We ran v2-sregTM on a neutral Pt antisite on the Al site (8-fold site) in Al2 Ni2 Pt1 Ru1 [P4mm] (cell size N_atoms = 24) and found that its DOS within ~0.4 eV of EF is 0.868 states/eV per atom.

When a Hf-for-U substitution in Si3 U1 [Pm3̄m] (doped with 25% hafnium) is calculated with PBEsol, the DOS within ~0.4 eV of EF is 0.719 states/eV per atom.